Computed values

When a (11-20)-oriented surface of rhombohedral SnSi3 (space group R3m) (8.1 Å thick hydrogen-passivated film) is calculated with GGA-PBE, the CBM depth below vacuum is 3.53 eV. We ran GGA-PBE on the (100) surface of MgZnF4 (space group P-421m) (7.1 Å film) and found that its CBM depth below vacuum is 4.28 eV. When a freestanding sheet of orthorhombic PbSe (space group Cmcm) (layer count 2) is calculated with HSE06@PBE, the CBM depth below vacuum is 3.22 eV. In the lab, PbSe (Fm-3m) shows an electron affinity of 4.2 eV. When a freestanding sheet of MgCdI3Cl is calculated with DFT-LDA, the CBM depth below vacuum is 4.10 eV. We ran GGA-PBEsol on the (11-20) surface of InAlN2 (space group P3m1) (8.3 Å film) and found that its CBM depth below vacuum is 4.48 eV. When a freestanding sheet of Bi2Sb2S3Te3 is calculated with HSE06 hybrid DFT, the CBM depth below vacuum is 4.70 eV. When a (001)-oriented surface of tetragonal Ag4WO4 (space group I4/mmm) (7.3 Å thick film) is calculated with GGA-PBE, the CBM depth below vacuum is 4.90 eV. When a freestanding sheet of monoclinic SnGeBi4S8 (space group C2/m) (layer count 2) is calculated with rVV10, the CBM depth below vacuum is 5.44 eV. We ran HSE06@PBE on a (11-20)-oriented surface of rhombohedral Ga2CS (space group R3m) (3.5 Å thick film) and found that its CBM depth below vacuum is 3.63 eV. We ran PBE+D3(BJ) on a freestanding sheet of monoclinic TiPt2S2Se4 (space group Cm) (1L) (remark: doubtful) and found that its CBM depth below vacuum is 4.90 eV. We ran HSE06@PBE on a sheet of PtTe2 and found that its CBM depth below vacuum is 3.85 eV. When a (10-10)-oriented surface of trigonal Pb6S5Se (space group P-3m1) (3.6 Å thick film) is calculated with GGA-PBEsol, the CBM depth below vacuum is 3.71 eV. When a (100)-oriented surface of orthorhombic MgZnHgTe3 (space group Imm2) (4.5 Å thick film) is calculated with GGA-PBEsol, the CBM depth below vacuum is 3.56 eV. We ran PBE+rVV10L on a sheet of AlCl3 (space group C2/m) (2 layers) and found that its CBM depth below vacuum is 2.43 eV. When the (11-20) surface of CdHgSTe (space group P3m1) (8.9 Å film) is calculated with PBEsol+D3(BJ), the CBM depth below vacuum is 4.52 eV. When a (110)-oriented surface of orthorhombic tridymite (SiO2) (space group C2221) (13.1 Å thick film) is calculated with PBE+D3, the CBM depth below vacuum is 4.93 eV. Experimentally, SiO2 (amorphous) has an electron affinity of 0.9 eV (300 K, approximate).